Sc8Ge3BiTe4 (R-3m) | DFT (r2SCAN) | electronic density of states near the Fermi level (within about 0.4 eV) 0.253 states/eV per atom
ScHf5N6 (C2/m, no. 12), N-site P (site 1 of 2), 1 out of 18 | hybrid DFT (HSE06) | electronic density of states near the Fermi level (within about 0.4 eV) 0.253 states/eV per atom
Co2ZrSi2 (I4/mmm, no. 139), Si-site Ge, 1 out of 10 | OFR2 | electronic density of states near the Fermi level (within about 0.4 eV) 0.565 states/eV per atom
ZrZn3 (P63/mmc, no. 194), Zr-site W, 1 out of 6 | r²SCAN+SOC | electronic density of states near the Fermi level (within about 0.4 eV) 0.376 states/eV per atom
Mg3Y3CuZnAl (P-6, no. 174), Y-site Lu, 1 out of 9 | DFT (PBEsol) | electronic density of states near the Fermi level (within about 0.4 eV) 0.752 states/eV per atom
Nb3B2 (P4/mbm, no. 127), Nb-site Mn (12-fold site), 8.33% Mn doping | WC | electronic density of states near the Fermi level (within about 0.4 eV) 0.359 states/eV per atom
CoNiAl3 (P3m1, no. 156) | DFT (LDA) | electronic density of states near the Fermi level (within about 0.4 eV) 0.545 states/eV per atom
NiAs-type titanium monoselenide (P63/mmc, no. 194), Ti-site Pt, 1 out of 18 | GFN1-xTB (tight binding) | electronic density of states near the Fermi level (within about 0.4 eV) 3.545 states/eV per atom
Cu4ZnCdAl2Te8 (Amm2, no. 38) | r²SCAN-L | electronic density of states near the Fermi level (within about 0.4 eV) 0.493 states/eV per atom
D022 tantalum trialuminide (I4/mmm, no. 139), Al-site Be (site 1 of 2), 1 out of 27 | DFT (PBEsol) | electronic density of states near the Fermi level (within about 0.4 eV) 0.205 states/eV per atom
SrAgAl6 (P4/mmm), Cu substituting for Ag, 1 in 4 | hybrid DFT (HSE06) | electronic density of states near the Fermi level (within about 0.4 eV) 0.235 states/eV per atom
D022 titanium trialuminide | hybrid DFT (HSE06) | electronic density of states near the Fermi level (within about 0.4 eV) 0.332 states/eV per atom
Hf8C5N3 (R-3m), neutral Hf vacancy (next to 3 C and 3 N), 32-atom cell | hybrid DFT (HSE06) | electronic density of states near the Fermi level (within about 0.4 eV) 0.089 states/eV per atom
VTaCSi (P-3m1, no. 164) | MS0 | electronic density of states near the Fermi level (within about 0.4 eV) 0.387 states/eV per atom
VMoPd4 (P4/mmm) | DFT (PBEsol) | electronic density of states near the Fermi level (within about 0.4 eV) 0.874 states/eV per atom
Mo (Im-3m) | DFT (LDA) | electronic density of states near the Fermi level (within about 0.4 eV) 0.668 states/eV per atom